{"formula": "a-InGaZnO4", "case": "Ga atom (bonded to 4 O; to 5 O without the defect; 2.30 Å from the defect) at an O vacancy (charge 0; the missing O was bonded to 2 Ga and 1 Zn; nearest metals Ga at 2.3 Å, Zn at 2.7 Å, Ga at 3.1 Å, Ga at 3.2 Å and Zn at 3.5 Å)", "xc": "HSE06 on r²SCAN geometries", "remark": "such values missed their lab check; a learned potential made the glass; includes a lasting rearrangement of the glass", "⁷¹Ga QCC (C_Q) [MHz]": 54.6}
{"formula": "(2×1) dimer reconstruction of silicon (100) bearing one chemisorbed hydrogen atom on each dimer atom", "case": "reaction Si-H* + Si2Cl6 → Si-Cl* + SiH(SiCl3)Cl2 (ligand's swap with surface hydrogen; SiCl3 = trichlorosilyl), periodic cell with a 1.18 nm² cross section", "xc": "r²SCAN+rVV10", "remark": "its k-points omit Γ, so the gap may be too wide", "position of the reacted slab's lowest empty electronic state relative to E_vac after release of any product gas [eV]": -3.78}